DFT results

[r2SCAN] SrCa2Ga2 (space group I4/mmm), (100) surface, 12.1 Å film: electronic DOS in a window of about ±0.2 eV centered on the Fermi energy = 0.757 states/eV per atom
[r2SCAN+SOC] VNb2ZrN4 (space group Imm2), (100)-oriented surface, thickness t = 5.9 Å: electronic DOS in a window of about ±0.2 eV centered on the Fermi energy = 0.602 states/eV per atom
[HSE06] Cu2Si (space group P-62m), (10-10)-oriented surface, thickness t = 9.9 Å: electronic DOS in a window of about ±0.2 eV centered on the Fermi energy = 0.258 states/eV per atom
[r2SCAN] IrSc2Mg (space group Fm-3m): electronic DOS in a window of about ±0.2 eV centered on the Fermi energy = 0.781 states/eV per atom, mean Fermi speed = 2.935 10⁵ m/s